{"compound": "Ga–O bond scission in Ga(OH)2(H2O)-OGa(OH)2(H2O), a molecular model of Ga2O3, via acidic hydrolysis with H3O⁺ in water", "system": "3 further explicit waters, etchant at 1 mol/L, hydrolysis", "method": "r²SCAN-D4/SMD//B3LYP-D4", "remark": "this method missed its lab check; the change with temperature is unreliable; the metal has fewer neighbors than in many solids, so may react far more easily than its film; the metal may hold too few waters; ωB97M-V's barriers on metals are below measured ones; forms with a further bridge, which can be much lower, were left out", "log10 of the Eyring rate per bond in s⁻¹ (80 °C, 1 mol/L of etchant)": 7.6, "log10 of the Eyring rate per bond in s⁻¹ (160 °C, 1 mol/L of etchant)": 7.5}
{"compound": "the gas-phase reaction SnMe3(NHiPr) → SnMe3(NH2) + propene", "method": "ωB97M(2)//PBE0-D3(BJ)", "remark": "not checked against measurements", "activation enthalpy at 298 K (one step) [kJ/mol]": 267.1}
{"compound": "ZrSiO4", "space_group": "I41/amd", "system": "vacancy of Si, charge -1, spin 1/2, about C1 symmetry, nucleus: Zr with 8 O at 1.95 to 2.37 Å, 4.3 Å from the atom with the most spin", "method": "r²SCAN on HSE06 geometries", "remark": "the state is in doubt; the isotropic part is numerically unsure by about 3 MHz; the isotropic part lacks core polarization; in a test radical the isotropic part was over 25% off the all-electron value", "isotropic ⁹¹Zr hyperfine coupling a [MHz]": -4.16}
{"compound": "neutral Mn atom interacting with a neutral Br atom in vacuum", "system": "lowest electronic state found, spin-unrestricted", "method": "scalar-relativistic r²SCAN", "net number of unpaired spins (1.2 Å apart)": 4, "net number of unpaired spins (1.3 Å apart)": 4, "net number of unpaired spins (1.4 Å apart)": 4, "net number of unpaired spins (1.5 Å apart)": 4, "net number of unpaired spins (1.6 Å apart)": 4, "net number of unpaired spins (1.8 Å apart)": 4}
{"compound": "gaseous YI2(OH)", "system": "name: hydroxodiiodoyttrium", "method": "binary-encounter-Bethe (BEB) theory on Hartree-Fock orbitals with an ωB97M-V threshold", "remark": "not checked against measurements; Hartree-Fock's electronic state may differ from DFT's", "total electron-impact ionization cross section at 70 eV [Å²]": 16.1, "total electron-impact ionization cross section at 100 eV [Å²]": 15.0, "total electron-impact ionization cross section at 200 eV [Å²]": 11.2, "total electron-impact ionization cross section at 500 eV [Å²]": 6.33, "total electron-impact ionization cross section at 1000 eV [Å²]": 3.78}
{"compound": "AbBcA BaCcB-stacked bilayer In2S3 (α-In2Se3 structure) with the tetrahedral sides facing outward", "system": "sites lettered from the bottom, anions in capitals, in an applied vertical field D/ε0, positive upward, atoms held fixed", "method": "HSE06 on r²SCAN+rVV10 geometries", "remark": "not checked against measurements", "calculated band gap at -2 V/nm [eV]": 1.745, "calculated band gap at 0 V/nm [eV]": 1.932, "calculated band gap at 2 V/nm [eV]": 1.724}
{"compound": "gas-phase ion-pair formation e⁻ + TaCl4(OiPr) → TaCl4⁻ + OiPr⁺ (rearranged) + e⁻", "method": "ωB97M-V//ωB97X-D3(BJ)", "remark": "not checked against measurements; a ground state's spin is unsure", "thermochemical threshold energy at 0 K [eV]": 7.76}
{"compound": "Si(111) with one Cl bonded to every outermost Si atom", "system": "etch step (*Si)2SiCl2 + F2(g) → (*Si)SiCl2F + *SiF (F2 breaking the Si-Si back bond; once the site has reacted with 1 Cl2), 1.15 nm² cell", "method": "r²SCAN+rVV10", "remark": "an adsorbed atom starts beneath the surface; includes the strain of a crowded layer", "zero-point correction to the adsorption energy before reaction [eV]": 0.01}
{"compound": "gas-phase reaction Ge2H6 + NH3 → GeH3(NH2) + GeH4", "method": "transition-state theory on ωB97M-V//PBE0-D3(BJ)", "remark": "not checked against measurements; the barrier from the reactants' complex may be much higher", "log10 of the rate per molecule in s⁻¹ under 100 Pa of the co-reactant (200 °C)": -16.4, "log10 of the rate per molecule in s⁻¹ under 100 Pa of the co-reactant (300 °C)": -12.9, "log10 of the rate per molecule in s⁻¹ under 100 Pa of the co-reactant (400 °C)": -10.4}
{"compound": "gaseous CH2(SiCl3)2⁻", "system": "doublet, anion of: bis(trichlorosilyl)methane", "method": "ωB97X-D3(BJ)", "zero-point energy [eV]": 1.031}
{"compound": "clean α-MoO3(010) surface", "system": "ligand transfer O* + SO2Cl2 → O-SO2Cl* + Cl*, which hands Cl to a top Mo atom (originally bonded to 6 O), 1.29 nm² cell", "method": "HSE06-D3(BJ)//r²SCAN+rVV10", "remark": "not checked against measurements; a lower path may exist; the slab may be too thin", "activation barrier (from the adsorbed state) [eV]": 2.83, "transition-state energy (relative to the separated reactants) [eV]": 2.42, "reverse barrier [eV]": 2.03, "overall barrier (largest rise from any state to a later one) [eV]": 2.83}
{"compound": "the gas-phase oxidative addition Ir(acac)(cod) + H2 → IrH2(acac)(cod)", "system": "acac: acetylacetonate, cod: 1,5-cyclooctadiene", "method": "ωB97M-V//ωB97X-D3(BJ)", "remark": "this method missed its lab check on activation energies", "activation enthalpy at 298 K (from separated reactants, singlet path) [kJ/mol]": 50.0}
{"compound": "anatase TiO2 co-doped with 1 V on Ti and 1 N on O sites per 8 formula units", "system": "lowest arrangement found, stress-free, space group Cm, the ideal anatase cell's axes a ≤ b, single domain at 0 K and fixed strain", "method": "PBEsol", "remark": "the same calculation in r2SCAN+rVV10 missed its lab check", "mean static permittivity": 49.3, "static permittivity along a": 56.5, "static permittivity along b": 60.6, "static permittivity along c": 30.8}
{"compound": "Mo(CH3)Cl(ads) → Mo(CH3)(ads) + Cl(ads) on the Mo(321) surface", "method": "harmonic transition-state theory on RPBE//rev-vdW-DF2", "log10 of the forward rate constant in s⁻¹ (200 °C)": 12.6, "log10 of the forward rate constant in s⁻¹ (300 °C)": 12.6, "log10 of the forward rate constant in s⁻¹ (400 °C)": 12.7, "log10 of the backward rate constant in s⁻¹ (300 °C, per site at unit coverages)": 8.8}
{"compound": "cubic InAuLi2", "space_group": "No. 216", "system": "r2SCAN structure", "method": "r²SCAN + spin-orbit coupling", "ballistic conductance per area (across the (001) plane) [×10¹⁵ S/m²]": 0.750, "ballistic conductance per area (across the (110) plane) [×10¹⁵ S/m²]": 0.737, "ballistic conductance per area (across the (111) plane) [×10¹⁵ S/m²]": 0.755}
{"compound": "ferroelectric orthorhombic zirconium(IV) oxide", "system": "point defect In_Zr, with the pure elements as reservoirs", "method": "rev-vdW-DF2 with HSE06 band edges", "remark": "not checked against measurements", "formation energy with Fermi level in mid gap [eV]": 6.00, "most stable charge with Fermi level in mid gap [e]": -1}